Computed values

| formula | space group | case | theory | distance from the Br atom to its nearest neighbour, F (charge +5) [Å] | displacement of the Br atom from the lattice site (charge +5) [Å] | distance from the Br atom to its nearest neighbour, F (charge +4) [Å] | displacement of the Br atom from the lattice site (charge +4) [Å] | distance from the Br atom to its nearest neighbour, F (charge +2) [Å] | displacement of the Br atom from the lattice site (charge +2) [Å] |
|---|---|---|---|---|---|---|---|---|---|
| rutile magnesium fluoride | P42/mnm, no. 136 | Br atom occupying a F lattice site | DD-RSH-CAM | 1.72 | 1.42 | 1.77 | 1.42 | 1.82 | 2.13 |